Calculated properties

## SrGeO3 (P212121, orthorhombic)
DFT (PBE) results
net magnetic moment μ: 0.00 μB per atom

## Zr2GaB2 (P-6m2)
DFT (PBE) results
bulk modulus: 146 GPa

## MoKCl6 (C2, monoclinic)
r2SCAN+U+rVV10 results
largest atom-resolved magnetic moment: 0.76 μ_B
Js: 0.00 T
energy advantage of parallel spin alignment over the best alternative arrangement: -1 meV per magnetic atom

## Co3Mn3As2S (P-62m, hexagonal)
DFT (PBE) results
net magnetic moment μ: 0.95 μB per atom